Simulation summary

TASK predicts that interstitial H near the interface of SiO2 on the polar faces of Al0.25Ga0.75N (1.0 Å into the amorphous SiO2 from interface 1, the metal face, (0001), of Al0.25Ga0.75N against SiO2, bonded to 1 O at charge +1, bonded to 1 Ga at charge -1) (remark: one site in one model; the same calculation in HSE06 missed its lab check) has a (+1/-1) charge transition level above the VBM of Al₀.₂₅Ga₀.₇₅N of 2.19 eV.
rev-vdW-DF2 gives the reaction Al(Me-amd)I* → Al(Me-amd)* + I* on Al-terminated Ni2Al3(10-11) (Me-amd: N,N'-dimethylacetamidinate) (remark: this method puts whole depositions too far uphill) a Δ_rE for separately adsorbed species of 0.02 eV.